First-principles data

When a (001) slab of Cu1 W1 (Cmme, no. 67) (8.0 Å film) is calculated with SevenNet-l3i5 (machine-learned potential), the surface energy is 5.0 J m⁻².

We ran r2SCAN meta-GGA on the (001) surface of CsGaS2-mC16 (C2/c) (5.5 Å film) and found that its conduction band minimum below the vacuum level is 1.6 eV.

When a thin (110)-oriented layer of Ge1 Si1 W1 (about 9 Å thick, with V for the outermost Ge) is calculated with DFT (PBE), the electronic density of states near the Fermi level (within about 0.2 eV) is 0.801 states/eV per atom.

When a selenium dopant on a sulfur site (site 3 of 4) in Mo1 Re1 S4 (P-1, no. 2) (1 in 16) is calculated with PET-OMat-S (machine-learned potential) (remark: doubtful: it includes the strain energy of another functional's geometry), the energy of substitution is 0.4 eV.

When a (010) slab of pyrite palladium diselenide (6.4 Å film) is calculated with DFT (PBEsol), the surface energy is 0.3 J m⁻².

When a thin (11-20)-oriented layer of LiInS2 (lithium thioindate) (about 8 Å thick (on the ordered crystal's own axes), with Te for the outermost S) is calculated with HSE06@PBE, the ionization energy is 6.4 eV.

We ran r2SCAN meta-GGA on a (100) slab of Ag2 Cu1 Sn1 (Pmn21, no. 31) (6.9 Å film) and found that its E_vac − EF is 4.5 eV.

When a bismuth dopant on a silicon site (site 1 of 2) in Ge1 N8 Si5 (I-4, no. 82) (1 in 10) is calculated with PBE+D3(BJ), the cell spin magnetic moment is 0.981 Bohr magnetons and the largest atomic spin magnetic moment is 0.182 Bohr magnetons.